DFT results

crystal; symmetry; theory; C44 [GPa]; Poisson's ratio (Hill); vL (polycrystal) [km s⁻¹]; transverse sound velocity vt of the polycrystalline aggregate [km s⁻¹]; Debye characteristic temperature from elastic data [K]
MgNbNi2; P4/mmm; PET-OMat-S (machine-learned potential); 84.48; 0.319; 5.120; 2.642; 364.0